Calculated properties

Mo(HF)(NH)F2 on β-Mo2N(001) with both Mo and N atoms in the terminating layer
functional: rev-vdW-DF2
remark: some starts fell apart, so it may be short-lived
shortest bond from adsorbate Mo to surface N: 2.02 Å
shortest bond from adsorbate Mo to surface Mo: 2.54 Å
shortest bond from adsorbate F to surface Mo: 2.11 Å
shortest bond from adsorbate N to surface Mo: 2.16 Å
longest Mo-F bond length within the adsorbate: 2.26 Å
F-H bond length within the adsorbate: 1.05 Å